Crystal & System & Functional & Remark & HOMO level of the slab relative to vacuum [eV] & Energy of the slab's lowest empty electronic level with the vacuum level at zero [eV] \\
\hline
amorphous SiO$_{2}$ with 4.1 OH/nm² & full inhibitor layer of 1,2,4-triazole (bound by triazole + OH* → C2H2N3* + H2O), 1.45 nm² surface unit cell, packing density 3.4 molecules/nm² & r²SCAN+rVV10 & one patch of a glass that a learned potential made; the full layer is unfavourable at 200 °C and 100 Pa; the slab has a lower form; this layer may not form & -7.38 & -2.45 \\